First-principles data

In experiments on BeO2H2 (P212121), the density is 1.92 g/cm³ (behoite (β)). According to HSE06+D3, behoite (BeO2H2) has a theoretical Eg (direct) of 7.69 eV, a ρ_calc of 2.02 g cm⁻³ and a decomposition energy ΔEd (compound minus competing phases) of 21 meV/atom.